DFT results

r2SCAN run on anti-CdI2-type dititanium monoxide finished: a-axis lattice constant = 2.953 Å, unit cell dimension c = 4.810 Å; vs experimental value: a = 2.96 Å (anti-CdI2 type, 298 K)
PBEsol run on triclinic SnZnAg2S3Te (space group P1), P-for-S substitution (P_S) (site 2 of 2), substitution level 1/15 finished: substitution energy = 1.26 eV
PBEsol run on Mg2ZnS2Te (space group Cmc21) finished: formation energy = -1.02 eV per atom
GAM run on SrPdIn (space group P-62m), (10-10) surface, 13.0 Å film finished: vacuum work function = 2.67 eV
PBEsol run on Heusler MnCo2Si (space group Fm-3m) finished: density of states within about 0.4 eV of the Fermi energy = 0.379 states/eV per atom, maximum local spin moment = 2.914 Bohr magnetons; vs experimental value: ordered moment = 3.57 μB (Heusler, for Mn)
rVV10 run on monoclinic WTaS2Se2 (space group Cm), 2D sheet, number of layers: 2 finished: cleaving energy = 0.53 J/m^2
SG4 run on tetragonal Y3Mg2Ca (space group P4/mmm), Cd-for-Mg substitution (Cd_Mg), substitution level 1/8 finished: density of states within about 0.4 eV of the Fermi energy = 1.157 states/eV per atom
mBEEF run on corundum-type indium sesquioxide, Sc-for-In substitution (Sc_In), substitution level 1/16 (remark: doubtful: it includes the strain energy of another functional's geometry) finished: substitution energy = -4.99 eV
PBEsol run on Y2Cr2CSi2 (space group C2/m), Ge substituting for Si, 1 in 8 finished: density of states within about 0.4 eV of the Fermi energy = 0.492 states/eV per atom
revTPSS run on MgO (space group Ibam), Cl substituting for O (site 2 of 3), 1 in 24 finished: calculated widest DOS gap near the Fermi level E_F = 2.982 eV, calculated ε(lowest unoccupied) − ε(highest occupied) = 0.000 eV; vs experimental value: undoped MgO (Fm-3m): band gap = 7.7 eV (approximate)
PBEsol run on rhombohedral titanium (space group R-3m), (11-20)-oriented surface, film 5.8 angstroms in thickness finished: density of states within about 0.2 eV of the Fermi energy = 1.315 states/eV per atom
mBEEF run on YCuBi2 (space group P4/nmm) (remark: doubtful) finished: density of states within about 0.2 eV of the Fermi energy = 0.326 states/eV per atom